{"compound": "HoCo3Ga2", "space_group": "P6/mmm", "method": "DFT (r2SCAN)", "Fermi-level DOS projected onto Ho 5d orbitals (per eV per Ho atom)": 0.35, "Fermi-level DOS projected onto Co 3d orbitals (per eV per Co atom)": 0.70, "Fermi-level DOS projected onto Ga 4s orbitals (per eV per Ga atom)": 0.020, "Fermi-level DOS projected onto Ga 4p orbitals (per eV per Ga atom)": 0.23}
{"compound": "La2YPt4Ga3", "space_group": "P-4m2", "method": "DFT (r2SCAN)", "Fermi-level DOS projected onto La 5d orbitals (per eV per La atom)": 0.71, "Fermi-level DOS projected onto La 4f orbitals (per eV per La atom)": 0.087, "Fermi-level DOS projected onto Y 4d orbitals (per eV per Y atom)": 0.58, "Fermi-level DOS projected onto Pt 5d orbitals (per eV per Pt atom)": 0.37, "Fermi-level DOS projected onto Ga 4s orbitals (per eV per Ga atom)": 0.042, "Fermi-level DOS projected onto Ga 4p orbitals (per eV per Ga atom)": 0.47}
{"compound": "Rh2PdSn2", "space_group": "P4/mbm", "method": "DFT (r2SCAN)", "Fermi-level DOS projected onto Rh 4d orbitals (per eV per Rh atom)": 0.46, "Fermi-level DOS projected onto Pd 4d orbitals (per eV per Pd atom)": 0.26, "Fermi-level DOS projected onto Sn 5s orbitals (per eV per Sn atom)": 0.031, "Fermi-level DOS projected onto Sn 5p orbitals (per eV per Sn atom)": 0.27}
{"compound": "Rb2Pd3P2", "space_group": "C2", "method": "r²SCAN+rVV10", "Fermi-level DOS projected onto Pd 4d orbitals (per eV per Pd atom)": 0.32, "Fermi-level DOS projected onto P 3p orbitals (per eV per P atom)": 0.76}
{"compound": "ScPtAg", "space_group": "Cmcm", "method": "DFT (r2SCAN)", "Fermi-level DOS projected onto Sc 3d orbitals (per eV per Sc atom)": 0.71, "Fermi-level DOS projected onto Pt 5d orbitals (per eV per Pt atom)": 0.13, "Fermi-level DOS projected onto Ag 4d orbitals (per eV per Ag atom)": 0.034}
{"compound": "Ni2CrSnO6", "space_group": "R3", "method": "r²SCAN+U", "Fermi-level DOS projected onto Ni 3d orbitals (per eV per Ni atom)": 0.30, "Fermi-level DOS projected onto Cr 3d orbitals (per eV per Cr atom)": 0.75, "Fermi-level DOS projected onto Sn 5s orbitals (per eV per Sn atom)": 0.009, "Fermi-level DOS projected onto Sn 5p orbitals (per eV per Sn atom)": 0.019, "Fermi-level DOS projected onto O 2p orbitals (per eV per O atom)": 0.33}
{"compound": "Y2Al2Ge2C", "space_group": "I4/mmm", "method": "DFT (r2SCAN)", "Fermi-level DOS projected onto Y 4d orbitals (per eV per Y atom)": 0.17, "Fermi-level DOS projected onto Al 3p orbitals (per eV per Al atom)": 0.018, "Fermi-level DOS projected onto Ge 4s orbitals (per eV per Ge atom)": 0.004, "Fermi-level DOS projected onto Ge 4p orbitals (per eV per Ge atom)": 0.13, "Fermi-level DOS projected onto C 2p orbitals (per eV per C atom)": 0.071}
{"compound": "CuTi4N3", "space_group": "P63/mmc", "method": "DFT (r2SCAN)", "Fermi-level DOS projected onto Cu 3d orbitals (per eV per Cu atom)": 0.18, "Fermi-level DOS projected onto Ti 3d orbitals (per eV per Ti atom)": 0.60, "Fermi-level DOS projected onto N 2p orbitals (per eV per N atom)": 0.067}
{"compound": "Y3AuN", "space_group": "Pm-3m", "method": "DFT (r2SCAN)", "Fermi-level DOS projected onto Y 4d orbitals (per eV per Y atom)": 1.14, "Fermi-level DOS projected onto Au 5d orbitals (per eV per Au atom)": 0.11, "Fermi-level DOS projected onto N 2p orbitals (per eV per N atom)": 0.029}
{"compound": "TiFeGe", "space_group": "Pnma", "method": "DFT (r2SCAN)", "Fermi-level DOS projected onto Ti 3d orbitals (per eV per Ti atom)": 0.40, "Fermi-level DOS projected onto Fe 3d orbitals (per eV per Fe atom)": 0.27, "Fermi-level DOS projected onto Ge 4s orbitals (per eV per Ge atom)": 0.002, "Fermi-level DOS projected onto Ge 4p orbitals (per eV per Ge atom)": 0.050}
{"compound": "Y3Mg3Pt2Ag", "space_group": "P-62m", "method": "DFT (r2SCAN)", "Fermi-level DOS projected onto Y 4d orbitals (per eV per Y atom)": 1.27, "Fermi-level DOS projected onto Pt 5d orbitals (per eV per Pt atom)": 0.16, "Fermi-level DOS projected onto Ag 4d orbitals (per eV per Ag atom)": 0.045}
{"compound": "NdCo9Si2", "space_group": "I41/amd", "method": "DFT (r2SCAN)", "Fermi-level DOS projected onto Nd 5d orbitals (per eV per Nd atom)": 0.61, "Fermi-level DOS projected onto Co 3d orbitals (per eV per Co atom)": 0.67, "Fermi-level DOS projected onto Si 3p orbitals (per eV per Si atom)": 0.39}
{"compound": "ScIrZn2", "space_group": "I4/mmm", "method": "DFT (r2SCAN)", "Fermi-level DOS projected onto Sc 3d orbitals (per eV per Sc atom)": 0.35, "Fermi-level DOS projected onto Ir 5d orbitals (per eV per Ir atom)": 0.32, "Fermi-level DOS projected onto Zn 3d orbitals (per eV per Zn atom)": 0.006}
{"compound": "LaHf2Ir2", "space_group": "I4/mmm", "method": "DFT (r2SCAN)", "Fermi-level DOS projected onto La 5d orbitals (per eV per La atom)": 1.19, "Fermi-level DOS projected onto La 4f orbitals (per eV per La atom)": 0.086, "Fermi-level DOS projected onto Hf 5d orbitals (per eV per Hf atom)": 0.92, "Fermi-level DOS projected onto Ir 5d orbitals (per eV per Ir atom)": 0.25}
{"compound": "Hf4BCS2", "space_group": "P2/m", "method": "DFT (r2SCAN)", "Fermi-level DOS projected onto Hf 5d orbitals (per eV per Hf atom)": 0.45, "Fermi-level DOS projected onto B 2p orbitals (per eV per B atom)": 0.11, "Fermi-level DOS projected onto C 2p orbitals (per eV per C atom)": 0.069, "Fermi-level DOS projected onto S 3p orbitals (per eV per S atom)": 0.089}
{"compound": "Ti6Bi2As", "space_group": "P-62m", "method": "DFT (r2SCAN)", "Fermi-level DOS projected onto Ti 3d orbitals (per eV per Ti atom)": 1.17, "Fermi-level DOS projected onto Bi 6s orbitals (per eV per Bi atom)": 0.011, "Fermi-level DOS projected onto Bi 6p orbitals (per eV per Bi atom)": 0.094, "Fermi-level DOS projected onto As 4s orbitals (per eV per As atom)": 0.003, "Fermi-level DOS projected onto As 4p orbitals (per eV per As atom)": 0.062}